Simulation summary

Crystal, Space group, Method, ΔE_f [eV atom⁻¹]
Ra2Ba2O(O2)3, Pmma, r2SCANh, -2.12
Al2 Ca1 Cu2 Li1, Cmmm, DFT (PBEsol), -0.23
La3 Mn1 Si5, Imma, DFT (r2SCAN), -0.69
Cl1 Ga1 Hg1 S2, I-42d, r2SCAN+rVV10, -0.70
Cs1 Mg1 Sb1, P4/nmm, r2SCAN+rVV10, -0.76
Pa3GeSe2, Immm, r2SCAN+D4, -1.11
Cs1 Ga1 Hf8 Si5 Te2, Amm2, r2SCAN+rVV10, -0.82
Cu1 O3 Si1, Pmma, r2SCAN+rVV10, -2.10
Eu4 Hf13 N21, P3, DFT (r2SCAN), -1.69
P2 Ti1, I4/mcm, DFT (r2SCAN), -0.84
Cu1 Hf1 Nb7 O21 Ru1, P1, DFT (r2SCAN), -2.66
NaCuMgTe2, P3m1, HSEsol, -0.79
KVF6, Ia-3, DFT (r2SCAN), -3.10
Mg2 O5 Sc2, C2/c, DFT (r2SCAN), -3.38
In3 Li3 Mg2 S13 Se2 Zn7, P1, DFT (r2SCAN), -1.09
Cu1 Ge1 O3, P42/nmc, r2SCAN+U+rVV10, -1.42